We ran ωB97X-D3(BJ) on the saddle point for the gas-phase WF₆ + SiH₂I₂ → WF₅I + SiH₂FI ligand-exchange reaction (singlet reaction channel) and found that its length of the W-F bond being cleaved is 2.18 Å, its Mayer bond order of the breaking W–F bond is 0.36, its length of the Si-I bond being cleaved is 2.71 Å, its Mayer bond order of the breaking Si–I bond is 0.62, its d(W–I) of the forming bond is 2.80 Å and its Mayer bond order (MBO) of the W–I bond being formed is 0.75. We ran rev-vdW-DF2 on the tetragonal MoSi₂(110) surface (Mo/Si-terminated) containing one W-on-Mo point defect 2.3 Å deep (remark: this method missed its lab check on pure metals) and found that its substitution energy E_sub (W on the Mo site, elemental solid reference states) is 0.46 eV and its segregation energy relative to the equivalent site 4.6 Å below the surface (negative if this site is favored) is 0.02 eV. When the formation of CN* and H* from HCN* on the Al/Ni-terminated NiAl(110) slab with Al(CH₃) preadsorbed at a surface density of 7.5 nm⁻² (in-plane cell area 0.94 nm²) is calculated with harmonic transition-state theory on optB88-vdW//rev-vdW-DF2 (remark: the same calculation in rev-vdW-DF2 missed its lab check on clean surfaces' barriers; an adsorbed state may be short-lived; the barrier may be too high, as the path starts above the reactants' lowest state; the saddle has no imaginary mode on a rigid slab; the layer rearranges into a higher form than its reference, and a lower one may exist; may be too fast, as any rise to the separated fragments isn't counted), the base-10 logarithm of the forward reaction rate constant in s⁻¹ at 200 °C is -7.1, the base-10 logarithm of the forward reaction rate constant in s⁻¹ at 300 °C is -3.4 and the base-10 logarithm of the forward reaction rate constant in s⁻¹ at 400 °C is -0.8. We ran ωB97M-V//PBE0-D3(BJ) on the gas-phase reaction RuCpMe(CO)2 → RuCpMe(CO) + CO (remark: this method missed its lab check) and found that its bond dissociation energy at 298 K (as an enthalpy) is 193.3 kJ/mol, its Gibbs energy change on reaction at 298 K and 1 bar is 143 kJ/mol, its Gibbs energy change on reaction at 500 K and 1 bar is 109 kJ/mol and its Gibbs energy change on reaction at 700 K and 1 bar is 75 kJ/mol. We ran r2SCAN+rVV10 on the monoclinic P21/c polymorph of HfO₂ doped with aluminum (12.5% of metal sites, each cation plane normal to the polar phase's b axis filled before the adjacent one is started) and compensated by oxygen vacancies (3.12% of oxygen sites) (Hf₂₈Al₄O₆₂ cell at its equilibrium lattice parameters) (remark: not checked against measurements) and found that its calculated E_gap (counting any defect levels) is 4.6 eV. We ran ωB97X-D3(BJ) on the reactant complex of the gas-phase oxidative addition RhCp + HCl → RhHCpCl (total spin 1) and found that its entropy with respect to the infinitely separated reactants (298 K, 1 bar) is -103.9 J/(mol K), its overall charge on the first reactant's atoms by Hirshfeld (stockholder) partitioning is -0.16 e and its net spin population (α − β) on the first reactant moiety is 1.94. When the reaction N-H* + MoCl5 → N-MoCl4* + HCl at a full inhibitor layer of pivalic acid (bound by tBuCOOH + NH2* → C5H9O2* + NH3; 3.4 per nm²), less one molecule per cell, on a-Si₃N₄ surface bearing 4.3 NH₂ groups and 4.3 NH groups per nm² (A = 1.16 nm² per cell) is calculated with r2SCAN+rVV10 (remark: not checked against measurements; from a constrained structure, not a true saddle; its edge-sharing tetrahedra may be unusually reactive; one patch of a glass that a learned potential made; the slab has a lower form; the true top may be higher), the ETS relative to the separated reactants is -0.79 eV, the energy barrier with respect to the adsorbed state is 0.35 eV and the ΔE‡ shift of the TS level by the inhibitor (inhibited − uninhibited, best site on each) is 0.21 eV. We ran LAK on r2SCAN geometries on a Ga atom (bonded to 4 O; to 5 O without the defect; 2.86 Å from the defect) at an O vacancy holding one H (charge -1; as H on metal; the missing O was bonded to 2 Ga and 2 Zn; nearest metals Ga at 1.4 Å, Ga at 1.7 Å, Ga at 2.1 Å, Ga at 3.0 Å and Ga at 3.6 Å) in amorphous Ga-Zn oxide (Ga:Zn = 5:1) (remark: such values missed their lab check; a learned potential made the glass; metals trap two of the electrons, and in HSE06 such forms are almost never as stable as charge +1) and found that its ⁷¹Ga C_Q is 21.1 MHz. When gaseous TiCp(NEtMe)3 is calculated with PBE0-D3(BJ), the min. d(Ti-C) (central atom–ligand) is 2.394 Å, the longest Ti–C distance from central atom to ligand is 2.438 Å, the min. d(Ti-N) (central atom–ligand) is 1.914 Å, the longest Ti–N distance from central atom to ligand is 1.934 Å, the q_IAO of the central Ti is 1.29 e and the Bader charge of the central Ti atom is 2.04 e. We ran harmonic transition-state theory on rev-vdW-DF2 on Al–I bond cleavage in adsorbed AlI on Mo(321), leaving Al* and I* (remark: this method missed its lab check on barriers) and found that its base-10 logarithm of the forward reaction rate constant in s⁻¹ at 200 °C is 11.6, its base-10 logarithm of the forward reaction rate constant in s⁻¹ at 300 °C is 11.7, its base-10 logarithm of the forward reaction rate constant in s⁻¹ at 400 °C is 11.7, its log10(k_rev/s⁻¹) at 300 °C, per site at unit coverages is 8.5 and its log10 of the reaction probability per gas-surface collision at 300 °C is 0.0. When the reaction [C2H3O2]* + Ru(dmbd)(CO)3 → [C2H3O2]Ru(dmbd)(CO)2* + CO (Ru(dmbd)(CO)3 = tricarbonyl(2,3-dimethylbutadiene)ruthenium) at a full inhibitor layer of acetic acid (bound by AcOH → C2H3O2* + ½ H2; 7.6 per nm²), less one molecule per cell, on clean Ru(0001) (1.57 nm² supercell, gas pressure 10 Pa) is calculated with transition-state theory on r2SCAN+rVV10 (remark: not checked against measurements; from a constrained structure, not a true saddle; the true top may be higher; with estimated vibrations), the log10 of the prefactor of the reaction from the adsorbed state in s⁻¹ at 250 °C is 11.7 and the log10 of the surface reaction rate constant relative to the adsorbed state, k in s⁻¹, T = 250 °C is -13.2. We ran ωB97M-V//ωB97X-D3(BJ) on the gas-phase dissociation BrCN⁺ → CBr + N⁺ (parent molecule: cyanogen bromide) (remark: not checked against measurements) and found that its dissociation energy at 0 K is 10.98 eV. When a Zn atom (bonded to 4 O; 3.93 Å from the defect) at an O vacancy holding two H (charge +2; as one H on metal and a hydroxyl; the missing O was bonded to 3 In and 1 Zn; nearest metals In at 2.1 Å, In at 2.1 Å, In at 2.6 Å, Zn at 2.7 Å and Ga at 3.2 Å) in amorphous InGaZnO4 (cooled at 3 K/ps) is calculated with HSE06 on r2SCAN geometries (remark: such values missed their lab check; a learned potential made the glass; the sign means little, as η is near 1), the C_Q (e²qQ/h) of ⁶⁷Zn is -22.1 MHz. We ran DD-PBE0 on HSE06 geometries on the hafnium vacancy in monoclinic HfO₂ (#14) (charge -1, spin 1/2, about C1 symmetry, nucleus: Hf with 7 O at 2.05 to 2.24 Å, 5.77 Å from the atom with the most spin) (remark: the state is in doubt) and found that its atomic spin population (Voronoi partitioning) is 0.000 electrons. When a Ga atom (bonded to 4 O; 3.15 Å from the defect) at interstitial H (charge -1; as a hydroxyl; nearest metals In at 2.6 Å, Ga at 2.8 Å, Ga at 2.8 Å, In at 2.9 Å and Ga at 3.0 Å) in amorphous In-Ga oxide (In:Ga = 3:1) is calculated with HSE06 on r2SCAN geometries (remark: such values missed their lab check; a learned potential made the glass; it may ionize in a larger cell; metals trap two of the electrons, and in HSE06 such forms are almost never as stable as charge +1), the ⁷¹Ga C_Q is 23.2 MHz. When the gas-phase reaction IrCl₃Br⁻ → IrCl₃ + Br⁻ is calculated with ωB97M-V//ωB97X-D3(BJ) (remark: not checked against measurements), the dissociation energy at 0 K is 3.09 eV. We ran HSE06 on polar orthorhombic (Pca21) ZrO2 with Mo on 12.5% of the cation sites and compensating vacancies on 6.25% of the cation sites (stress-free, one quasi-random Zr26Mo4O64 cell, single domain, axis 1 the long one and 3 along the polarization as counted from fluorite) (remark: not checked against measurements; the polar phase is strongly distorted) and found that its elastic tensor component C44 is 63 GPa, its elastic tensor component C55 is 28 GPa and its elastic tensor component C66 is 58 GPa. We ran PBE0-D3(BJ) on gaseous MoBr4 (partial pressure 10 Pa in 100 Pa of N₂) (remark: not checked against measurements; a ground state's spin is unsure) and found that its log10 of the equilibrium share of formula units existing as monomer at 100 °C is 0.0, its log10 of the equilibrium share of formula units existing as monomer at 200 °C is 0.0, its log10 of the equilibrium share of formula units existing as monomer at 300 °C is 0.0 and its log10 of the equilibrium share of formula units existing as monomer at 400 °C is 0.0. When Cl⁻ production by DEA to gas-phase SiClBrI with SiBrI as the neutral fragment is calculated with PBE0-D3(BJ)//ωB97X-D3(BJ) (remark: not checked against measurements), the thermodynamic threshold energy at 0 K is -0.47 eV. When an O atom (neighbours Zn at 1.98 Å (which has 4 O), In at 2.08 Å (4 O), In at 2.11 Å (6 O), In at 2.57 Å (5 O); 2.68 Å from the defect) at an O vacancy holding two H (charge +1; as two H on metals; the missing O was bonded to 2 In and 2 Zn; nearest metals Zn at 2.1 Å, In at 2.3 Å, In at 2.5 Å, In at 3.0 Å and Zn at 3.3 Å) in amorphous In-Zn oxide (In:Zn = 2:1) is calculated with HSE06 on r2SCAN geometries (remark: a learned potential made the glass; the structure isn't a minimum in HSE06; this form is never the stable one in HSE06), the s-orbital spin population in the atom's PAW sphere is 0.001 electrons and the on-site p spin magnetisation within the PAW radius is 0.078 electrons. We ran ωB97M-V/SMD//B3LYP-D4 on aqueous-phase acidic hydrolysis of the silicon–nitrogen bond by H₃O⁺ in silicon nitride modeled as the Si(OH)₃-NH₂ cluster (2 additional explicit water molecules, 1 M etchant, associative mechanism) (remark: this method missed its lab check; ωB97M-V's Si-N barriers are far below those from measured etch rates) and found that its gas-phase ΔEel part of the activation Gibbs energy at 25 °C is 42.0 kJ/mol, its ΔΔG‡_solv (continuum model, 25 °C) is 2.3 kJ/mol, its ΔZPE term of the free-energy barrier ΔG‡ at 25 °C is -10.8 kJ/mol, its finite-temperature enthalpy correction to the Gibbs free energy barrier (without ZPVE) at 25 °C is -1.2 kJ/mol and its −TΔS contribution to ΔG‡ at 25 °C is -0.1 kJ/mol. We ran r2SCAN + Boltzmann transport with electron-phonon scattering on B2 ScZn (remark: this method missed its lab check) and found that its intrinsic (phonon-limited) resistivity ρ at 295 K is 20.2 μΩ cm and its electron mean free path λ at 295 K, from the ρλ product and the phonon-limited resistivity is 5.25 nm. When the etch step (*Si)(*SiH)2SiH + H2O(g) → (*Si)(*SiH)SiH(OH) + *SiH2 (H2O breaking the Si-Si chain bond) on Si(110):H (1 H per top Si) (simulation cell of 1.25 nm²) is calculated with rev-vdW-DF2//r2SCAN+rVV10 (remark: r2SCAN+rVV10 missed its lab check on barriers), the reaction barrier measured from the adsorbed initial state is 1.76 eV, the TS energy relative to isolated reactants is 1.63 eV, the ΔE‡_rev is 1.37 eV and the ΔE‡_overall (maximum of Ej − Ei with state j after state i) is 1.76 eV. When benzotriazole adsorbed on α-cristobalite SiO2(101) with 4.9 single silanols per nm² (non-dissociative adsorption, θ = 0.61 nm⁻²) is calculated with r2SCAN+rVV10, the energy cost of deforming the surface to its adsorbed geometry is 0.32 eV, the ΔE_def of the adsorbate is 0.05 eV, the interaction energy of the deformed adsorbate and surface is -1.50 eV and the dispersion component of the adsorption energy from the nonlocal correlation functional is -0.32 eV.